Calculated properties

1. Al4CO4(010) covered by Al(100), coincidence cell 2: r²SCAN+rVV10 shortest distance across 1.76 Å, interface dipole -0.574 eV
2. Ba2ZnBi2(010) covered by MgCu2(110): r²SCAN+rVV10 shortest distance across 2.78 Å, interface dipole 1.52 eV
3. Fm-3m Al(111) on Pnma SrCaGe(001): r²SCAN+rVV10 shortest distance across 2.50 Å, interface dipole 1.57 eV
4. InP(100) covered by Zn3P2(001): r²SCAN+rVV10 shortest distance across 2.17 Å
5. SiGe(110) covered by Ti2AlN(0001): r²SCAN+rVV10 shortest distance across 2.49 Å, interface dipole 0.0935 eV
6. NaYS2(10-14) covered by YH2(110): r²SCAN+rVV10 shortest distance across 2.33 Å, interface dipole -1.06 eV
7. BeO(11-20) covered by Pm(0001): r²SCAN+rVV10 shortest distance across 2.39 Å, interface dipole 0.206 eV
8. InGaSb2(001) [zincblende (100)] covered by TaB2(10-12): r²SCAN+rVV10 shortest distance across 2.28 Å, interface dipole 0.0626 eV
9. SnNb2O6(100) covered by Pt(111): r²SCAN+rVV10 shortest distance across 2.62 Å, interface dipole 1.37 eV
10. Cmcm TiSi2(021) on R3c BiAlO3(11-20): r²SCAN+rVV10 shortest distance across 1.63 Å
11. GaP(100) covered by Ta4AlC3(0001), coincidence cell 2: r²SCAN+rVV10 shortest distance across 2.49 Å, interface dipole -0.544 eV
12. SrAs(10-10) covered by Au(111): r²SCAN+rVV10 shortest distance across 2.55 Å, interface dipole 2.50 eV
13. Pna21 MgGeN2(010) on R-3c Al6Ge5(10-11): r²SCAN+rVV10 shortest distance across 1.85 Å, interface dipole -0.737 eV
14. SrS2(112) covered by Ag(100): r²SCAN+rVV10 shortest distance across 2.50 Å, interface dipole 1.07 eV
15. SnSe(010) [Cmcm] covered by ScGe(111): r²SCAN+rVV10 shortest distance across 2.80 Å, interface dipole 0.288 eV
16. MgTe2O5(001) covered by ZrMo2(110): r²SCAN+rVV10 shortest distance across 1.96 Å, interface dipole 0.757 eV
17. hexagonal BN(0001) covered by Be(0001): r²SCAN+rVV10 shortest distance across 3.50 Å, interface dipole 0.529 eV
18. P63/mmc Nb4AlC3(0001) on Cm AlGa3N4(010) [wurtzite (11-20)]: r²SCAN+rVV10 shortest distance across 2.16 Å, interface dipole 0.566 eV
19. Fm-3m Al(111) on Pnma BaCu2S2(001), fit 2: r²SCAN+rVV10 shortest distance across 2.33 Å, interface dipole -0.815 eV
20. Ca2SnO4(010) covered by Sb2Te(0001): r²SCAN+rVV10 shortest distance across 2.13 Å, interface dipole 1.77 eV
21. Fm-3m Ir(111) on P3121 GeO2(10-10), fit 2: r²SCAN+rVV10 shortest distance across 1.98 Å
22. SiSe2(010) covered by LaZn(100): r²SCAN+rVV10 shortest distance across 2.84 Å, interface dipole -1.65 eV
23. K3Sb(0001) covered by Ag(111): r²SCAN+rVV10 shortest distance across 2.88 Å, interface dipole 2.51 eV
24. Ibam Ba2ZnSb2(110) on Fd-3m Si(111): r²SCAN+rVV10 shortest distance across 2.74 Å
25. Al2TiO5(010) covered by W5Si3(110): r²SCAN+rVV10 shortest distance across 1.72 Å, interface dipole -0.0614 eV
26. Cu3NbS4(110) covered by InGaP2(112) [zincblende (110)]: r²SCAN+rVV10 shortest distance across 2.19 Å
27. Im-3m W(110) on Pm-3m BaSnO3(100): r²SCAN+rVV10 shortest distance across 1.80 Å, interface dipole 1.09 eV
28. Ca3PN(110) covered by ThTe(110): r²SCAN+rVV10 shortest distance across 2.13 Å, interface dipole 1.56 eV
29. P63/mmc Ho(10-11) on Fm-3m KBr(110): r²SCAN+rVV10 shortest distance across 2.90 Å, interface dipole 1.41 eV
30. Pm-3m ScAl3(100) on F-43m GaSb(100): r²SCAN+rVV10 shortest distance across 2.59 Å, interface dipole -0.411 eV
31. hexagonal CuI(10-10) covered by hexagonal Co(10-10): r²SCAN+rVV10 shortest distance across 2.40 Å, interface dipole -0.185 eV
32. Rb2Se(110) covered by Al(110), coincidence cell 3: r²SCAN+rVV10 shortest distance across 2.47 Å, interface dipole 2.22 eV